Calculated properties

Ti₄O₅ (I4/m), F_O defect (5-fold site), 1 in 20 / DFT (LDA) / mean density of states in a window of roughly ±0.4 eV centred on EF 0.426 states/eV per atom